Computed values

| compound | symmetry | case | functional | result | lab value |
|---|---|---|---|---|---|
| GeMnO6Sc2 | R3 | - | r2SCAN+U | site magnetic moment (max.) 4.20 μB; net magnetization 0.00 T; min(E_non-FM) − EFM -4 meV per magnetic atom | - |
| Pd9Sb9Ti7 | C2 | - | PBEsol | ħω_p (minimum over directions) 0.73 eV; ħω_p (largest principal component) 1.21 eV; rms Fermi velocity 1.19 10⁵ m/s; ρλ product 67.4 10⁻¹⁶ Ω m²; minimum ρλ over the transport axes 43.4 10⁻¹⁶ Ω m²; worst-axis ρλ product 110.5 10⁻¹⁶ Ω m² | - |
| BeS3Si | P42/mnm | temperature: 300 | r2SCAN+rVV10 | κL,c(300 K) from DFT (r2SCAN) + phonon BTE 21.20 W/(m·K) | - |
| ClF4P | Cmcm | - | HSE06 | calculated VBM–CBM gap 7.37 eV | - |
| Pd3S4Y | Pm-3n | - | r2SCAN | bulk modulus K 116 GPa | - |
| YHf2N2 | R-3m | - | r2SCAN, intrinsic part, bands filled at 300 K | intrinsic spin Hall conductivity calculated with r²SCAN -440 ħ/e S/cm; SHC for spin along the spin-current direction (r2SCAN) 22 ħ/e S/cm | - |
| tin selenide (SnSe) | P-43m | no spin | r2SCAN | theoretical density 5.89 g/cc; cohesive energy (E_coh) 3.30 eV per atom | SnSe (Pnma): density 6.179 g/cm³ (273 K), cohesive energy 619 kJ/mol (heats of formation) |
| BeGa2Hf (101) surface | P4/mmm | - | r2SCAN | E_surf 1.64 J/m^2 | - |
| Al4Au3LiMg4O12 | C2/m | - | an independent-particle absorption spectrum (r2SCAN, shifted to HSE06's gap) | calculated optical absorption edge minus bandgap 0.85 eV; birefringence at 589 nm 0.484; refractive index at 589 nm 2.39 | - |
| As2S2Se | C2/m | - | HSE06 | calculated VBM–CBM gap 1.42 eV | As2S2Se (amorphous): optical gap 1.79 eV (298 K, photon energy where absorption coefficient is about 8 cm-1, optical transmission) |
| Ca3O4Y | Cmmm | - | r2SCAN | lowest principal plasma energy 3.81 eV; second-highest principal plasma energy divided by the highest 0.95; integrated solar absorptance A_sol of an optically flat surface 44 %; visible light transmission (VLT) at 10 nm film thickness 95 %; Q_LSP (−ε′/ε″) at 633 nm 1.60; reflectance at 633 nm 58 % | - |
| As7In4Rb9 | Cmce | - | r2SCAN+rVV10 | heat of formation -0.56 eV per atom | - |
| cesium magnesium bromide (CsMgBr3) | Pm-3m | temperature: 600, bands: hse06, doping: 21 | Boltzmann transport at a constant relaxation time (r2SCAN's bands fitted to HSE06's, with spin-orbit coupling) | peak thermoelectric power factor (PF) for holes at 600 K with a constant relaxation time of 10 fs 39.6 μW/(cm K²); peak thermoelectric power factor (PF) for holes along the most favourable axis at 600 K with a constant relaxation time of 10 fs 39.6 μW/(cm K²); thermoelectric power factor (PF) anisotropy ratio, best/worst axis, with hole doping optimised for the best axis (T = 600 K) 1.0 | - |
| ScAl5N4 | P3m1 | - | r2SCAN | heat of formation -1.24 eV per atom | - |
| SiAsH | R3m | - | r2SCAN+rVV10 | atomic volume 19.4 Å^3/atom | - |
| BaPt4Si6P6 | R-3 | - | r2SCAN+rVV10 | theoretical density 7.44 g/cc; E_hull (compound itself excluded from the hull) -83 meV atom⁻¹; cohesive energy (E_coh) 5.27 eV per atom | - |